First-principles data

According to SevenNet-0 (machine-learned potential), trigonal CsRb3K2As2 (P3m1) has a volume of 43.5 Å³/atom.